CH$_3$CH$_2$OH adsorbed on the Pt (111) facet
functional: detailed balance with unit sticking on r²SCAN+rVV10//rev-vdW-DF2
remark: the same calculation in rev-vdW-DF2 missed its lab check on binding energies
log10 k$_{des}$ (s⁻¹) at 200 °C: 7.6
log10 k$_{des}$ (s⁻¹) at 300 °C: 9.0
log10 k$_{des}$ (s⁻¹) at 400 °C: 10.0

amorphous In-Zn-O with In:Zn = 2:1, O atom (neighbours Zn at 1.96 Å (which has 4 O), Zn at 2.01 Å (4 O), Zn at 2.09 Å (3 O), In at 2.11 Å (5 O); 2.73 Å from the defect) at an O vacancy holding one H (charge -1; as H on metal; the missing O was bonded to 2 In and 2 Zn; nearest metals Zn at 1.8 Å, In at 1.8 Å, Zn at 2.3 Å, In at 2.3 Å and Zn at 3.3 Å)
functional: r²SCAN ΔSCF
remark: not checked against measurements; a learned potential made the glass; the structure isn't a minimum in HSE06; it may ionize in a larger cell; metals trap two of the electrons, and in HSE06 such forms are almost never as stable as charge +1; without the cell's charged background, about 0.2 eV higher per unit of positive charge
XPS chemical shift ΔE$_b$ of the O 1s level relative to its mean in the defect-free film: 0.08 eV

tetragonal ZrO$_2$ in P42/nmc with Sc at 6.25% of the cation sites, compensating O vacancies at 1.56% and non-compensating O vacancies at 3.12% of the O sites, fully relaxed, single Zr$_{30}$Sc$_2$O$_{61}$ SQS
functional: r²SCAN
remark: the same calculation in r2SCAN+rVV10 missed its lab check
energy difference from the polar Pca2_1 phase, E − E(Pca2_1): 5.4 meV per formula unit

hydroxylated α-Al$_2$O$_3$(0001) surface with 15.3 bridging OH groups per nm², O atom (in CH3AlClO3; bonded to H and O; accepting an H bond from O, donating an H bond to Cl) of the adsorbed product of the step O-AlMeCl* + O3 → O-AlCl(CH2-OOOH)* (earlier: AlMe2Cl monomer binds at O-H and loses Me as CH4), adsorbed at an areal density of 0.73/nm²
functional: r²SCAN+rVV10
remark: the product may have lower forms
oxygen–hydrogen bond length: 0.99 Å
O–O bond length: 1.44 Å
hydrogen-bond distance to the H of the donor O–H group: 1.90 Å
donated H-bond length (H···Cl): 2.20 Å
vertical distance above the highest heavy atom of the adsorbate-free surface: 2.6 Å